crystal, symmetry, system, theory, remark, result
gallium(III) arsenide (GaAs), -, "Cu atom occupying a Ga lattice site adjacent to a Sn atom occupying a Ga lattice site, in its lowest form at each charge", HSE06, -, "(0/-1) charge transition level above the VBM at -1.5% hydrostatic volume change 0.270 eV; (0/-1) charge transition level above the VBM at +1.5% hydrostatic volume change 0.267 eV; charge transition level ε(0/-1) relative to the VBM at -2% biaxial strain in the (001) plane, most favorable defect orientation 0.260 eV; charge transition level ε(0/-1) relative to the VBM at +2% biaxial strain in the (001) plane, most favorable defect orientation 0.222 eV; defect level E(0/-1) − Ev in the most stable orientation, uniaxially stressed along [110] to -1% strain 0.260 eV; defect level E(0/-1) − Ev in the most stable orientation, uniaxially stressed along [110] to +1% strain 0.259 eV"
sinoite (disilicon dinitride oxide), -, "C atom occupying a N lattice site adjacent to a P atom occupying a Si lattice site, in its lowest form at each charge", HSE06, the pair may not be bound; not checked against measurements, (0/-2) charge transition level above the VBM at -1.5% hydrostatic volume change 5.736 eV; (0/-2) charge transition level above the VBM at +1.5% hydrostatic volume change 5.536 eV; ε(0/-2) − E_VBM at -2% biaxial (001) strain 5.942 eV; ε(0/-2) − E_VBM at +2% biaxial (001) strain 5.355 eV; (0/-2) charge transition level above the VBM at -1% strain under uniaxial stress along [100] 5.679 eV; (0/-2) charge transition level above the VBM at +1% strain under uniaxial stress along [100] 5.582 eV
cubic calcium fluoride (CaF₂), Fm3̄m, "Y atom occupying a Ca lattice site adjacent to a Ca vacancy defect, in its lowest form at each charge", HSE06, the supercell may bias an open shell's anisotropy; not checked against measurements, "(0/-1) charge transition level above the VBM at -1.5% hydrostatic volume change 1.497 eV; (0/-1) charge transition level above the VBM at +1.5% hydrostatic volume change 1.422 eV; charge transition level ε(0/-1) relative to the VBM at -2% biaxial strain in the (001) plane, most favorable defect orientation 1.532 eV; charge transition level ε(0/-1) relative to the VBM at +2% biaxial strain in the (001) plane, most favorable defect orientation 1.372 eV; defect level E(0/-1) − Ev in the most stable orientation, uniaxially stressed along [110] to -1% strain 1.467 eV; defect level E(0/-1) − Ev in the most stable orientation, uniaxially stressed along [110] to +1% strain 1.441 eV"
4H-silicon carbide, P6₃mc, "F atom occupying a C lattice site adjacent to a Ga atom occupying a Si lattice site, in its lowest form at each charge", HSE06, not checked against measurements, "(+2/0) charge transition level above the VBM at -1.5% hydrostatic volume change 1.597 eV; (+2/0) charge transition level above the VBM at +1.5% hydrostatic volume change 1.578 eV; ε(+2/0) − E_VBM at -2% biaxial (001) strain 1.368 eV; ε(+2/0) − E_VBM at +2% biaxial (001) strain 1.595 eV; defect level E(+2/0) − Ev in the most stable orientation, uniaxially stressed along [100] to -1% strain 1.457 eV; defect level E(+2/0) − Ev in the most stable orientation, uniaxially stressed along [100] to +1% strain 1.550 eV"
HfZrO4, Pc, "Mg on Hf's site next to W on Hf's site, an ordered alloy, in its lowest form at each charge", HSE06, the supercell may bias an open shell's anisotropy; its two charges lie on unlike sites or axes; not checked against measurements, (0/-1) charge transition level above the VBM at -1.5% hydrostatic volume change 3.460 eV; (0/-1) charge transition level above the VBM at +1.5% hydrostatic volume change 3.458 eV; ε(0/-1) − E_VBM at -2% biaxial (001) strain 3.461 eV; (0/-1) charge transition level above the VBM at -1% strain under uniaxial stress along [100] 3.421 eV; (0/-1) charge transition level above the VBM at +1% strain under uniaxial stress along [100] 3.486 eV
monoclinic hafnium dioxide, P2₁/c, "Nb atom occupying a Hf lattice site adjacent to a Sc atom occupying a Hf lattice site, in its lowest form at each charge", HSE06, the supercell may bias an open shell's anisotropy; not checked against measurements, (0/-1) charge transition level above the VBM at -1.5% hydrostatic volume change 4.061 eV; (0/-1) charge transition level above the VBM at +1.5% hydrostatic volume change 3.957 eV; ε(0/-1) − E_VBM at -2% biaxial (001) strain 4.178 eV; ε(0/-1) − E_VBM at +2% biaxial (001) strain 3.884 eV; (0/-1) charge transition level above the VBM at -1% strain under uniaxial stress along [100] 4.050 eV; (0/-1) charge transition level above the VBM at +1% strain under uniaxial stress along [100] 3.947 eV